DFT results

rev-vdW-DF2 gives the reaction HCHO* → CH2* + O* on Al-terminated D023-ZrAl3(110) a C-O distance in the transition state (breaking bond) of 1.79 Å, a magnitude of the transition state's imaginary frequency (rigid slab) of 556 cm-1, a net Bader charge on the adsorbate in the transition state of -1.87 e and a zero-point correction to the forward barrier of -0.06 eV.